{"compound": "LuAgNb4O12", "space_group": "P-1", "method": "GGA-PBEsol", "remark": "doubtful", "hole conductivity effective mass (directional harmonic mean) [m₀]": 5.811}
{"compound": "Pb5SeTe4", "space_group": "R-3m", "method": "DFT-LDA", "remark": "doubtful", "hole conductivity effective mass (directional harmonic mean) [m₀]": 0.076}
{"compound": "InAl3P2As2", "space_group": "Pm", "method": "MS2", "hole conductivity effective mass (directional harmonic mean) [m₀]": 0.256}
{"compound": "Ge2ZrO6", "space_group": "Immm", "method": "r²SCAN", "hole conductivity effective mass (directional harmonic mean) [m₀]": 1.579}
{"compound": "Cs4TiGeCl12", "space_group": "R-3m", "system": "at 8 GPa", "method": "r2SCAN+D3(BJ)", "remark": "doubtful", "hole conductivity effective mass (directional harmonic mean) [m₀]": 1.199}
{"compound": "Cd2AsI", "system": "nanosheet", "method": "GGA-PBE", "remark": "doubtful: the gap is so narrow that the bands may be inverted", "hole conductivity effective mass (directional harmonic mean) [m₀]": 0.056}
{"compound": "Sn3SiO8", "space_group": "Cmmm", "system": "(100) biaxial strain, ε = +1%", "method": "GLLB-SC", "hole conductivity effective mass (directional harmonic mean) [m₀]": 1.588}
{"compound": "GeSi5N8", "space_group": "Pm", "method": "rev-vdW-DF2", "hole conductivity effective mass (directional harmonic mean) [m₀]": 1.042}